substitutional Co on Si sites at the (101) twin boundary in C54 TiSi2, 1.24 at./nm² of solute, a < b < c
functional: DFT-r2SCAN
remark: not checked against measurements
lowest segregation energy relative to the same kind of site in bulk TiSi2 (negative if bound): -1.03 eV